Calculations on InGaSe2 (space group P-6m2) with HSE06@PBE yield a calculated band gap Eg of 1.06 eV. Calculations on InLiF4 (space group R-3m, no. 166) (at a pressure of 2.5 GPa) with LAK yield a calculated band gap Eg of 4.68 eV. With HSE, we obtain for AuInSSe (space group P3m1) a calculated band gap Eg of 0.00 eV. Calculations on Zr2Hf3C4N (space group Cm, no. 8) (-3% equibiaxial strain in (100), other strain components zero) with LAK yield a calculated band gap Eg of 0.00 eV.